Computed values

With PBEsol, we obtain for monoclinic intermetallic MoIrCuAl6 (space group Cm, #8) a density of states within about 0.4 eV of the Fermi energy of 0.441 states/eV per atom.
With rev-vdW-DF2, we obtain for an atomically thin sheet of α-tin monoxide (2 layers thick) an ionisation energy of 4.77 eV. In experiments on SnO (P4/nmm), the ionisation energy is 4.65 eV (film, p-type, measured in air, photoelectron spectroscopy in air).
Calculations on the cubic cobalt iron silicide Co2FeSi(110) surface (space group Fm-3m, #225) (5.9 Å slab) with r2SCAN yield a net spin moment of 1.40 μB/atom.
Calculations on rock-salt InSe (space group Fm-3m) with MACE-MPA-0 (machine-learned potential) yield a B_0 of 34 GPa. When InSe (Fm-3m) is measured, the bulk modulus is 51.2 GPa (rock-salt, high-pressure phase, equation of state extrapolated to zero pressure, powder XRD).
With MACE-MPA-0 (machine-learned potential), we obtain for rhombohedral intermetallic Ag3Al4 (space group R3m, #160) an elastic tensor component C44 of 28.55 GPa.
Calculations on Rh_{Pt}⁰ in orthorhombic rhodium platinum oxide RhPtO4 (space group Cmmm, #65) (pure-element reservoirs, 24-atom supercell) with PBEsol yield an E_form of -1.08 eV.
With PBEsol, we obtain for Se_{Te}⁰ (next to 2 Bi and 1 Sc) in a sheet of ScBiSeTe2 (pure-element reservoirs, 20-atom supercell) an E_form of -0.43 eV.
With SevenNet-0 (machine-learned potential), we obtain for triclinic Al4GaScIn2O12 (space group P1, #1) a formation enthalpy of -2.58 eV atom⁻¹.
Calculations on Va_{Te}⁰ (next to 2 Bi) in monoclinic BiSb3Te6 (space group Cm, #8) (pure-element reservoirs, 30-atom supercell) with SCAN (remark: doubtful: it includes the strain energy of another functional's geometry) yield an E_form of 0.99 eV.
With PET-OMat-S (machine-learned potential), we obtain for cubic sodium zinc hydride NaZnH3 (space group Pm-3m, #221) a B_0 of 49 GPa.
With PBE, we obtain for O substituting for N (next to 1 Si) in ZnSiN2 (space group R3m) (1 in 14) a substitutional energy of -1.94 eV.
Calculations on tetragonal ordered GaP0.5Sb0.25As0.25 (space group I-4, #82) with r2SCAN+D3(BJ)-ATM yield a maximum phonon frequency at Γ (simulation cell) of 366.2 cm-1 and a mixing energy relative to Ga2PAs and Ga2PSb in the I-42d structure of 13.28 meV/atom.
Calculations on cubic cesium molybdenum thallium fluoride Cs2MoTlF6 (space group Fm-3m, #225) with LDA yield a calculated bandgap energy of 1.50 eV.
Calculations on TlGa3Ge4Te4 (space group Cm) with PBE+D3(BJ) yield a cell parameter a of 23.48 Å, a lattice parameter b of 4.119 Å, a cell length c of 7.128 Å, a mass density of 5.880 g/cm³, a mean nearest-neighbour (NN) spacing of 2.549 Å and a lattice angle β of the conventional cell of 95.47 °.
With LDA, we obtain for an atomically thin sheet of monoclinic ordered PbSn0.5Ge0.5S2 (space group Pm, #6) (1L nanosheet) (remark: doubtful) an ionisation energy of 3.93 eV.
With PBEsol, we obtain for orthorhombic intermetallic Fe3Co (space group Pmma, #51) a volume of 11.1 Å3/atom.